When tetragonal La2ScZn (#99) is calculated with HSE06, the computed band gap is 0.00 eV. We ran HSE06 on orthorhombic Nb4W2SiGe3 (#38) and found that its computed band gap is 0.00 eV.